Formula; Symmetry; System; Theory; Remark; Result
rock salt scandium nitride; Fm-3m; -; optB86b-vdW; -; electronic density of states near the Fermi level (within about 0.2 eV) 0.025 states/eV per atom
ZrTiSi2; Pmmm; -; PET-OMat-S (machine-learned potential); -; "Voigt–Reuss–Hill shear modulus 34.14 GPa; Young's modulus E in the Hill approximation 93.16 GPa; ν (Hill average) 0.365; isotropic aggregate VP 5.707 km s⁻¹; transverse elastic wave velocity in the polycrystal 2.635 km s⁻¹; θD from elastic constants 347.2 K"
monoclinic ordered Mg0.5Zn0.5O; Cm; P3m1 order; DFT-PBE; -; ΔE vs. Pm order -1.464 meV/atom
trigonal CuNiSn2 intermetallic; P-3m1; -; PBE+rVV10L; doubtful: it includes the strain energy of another functional's geometry; E_form -0.2 eV per atom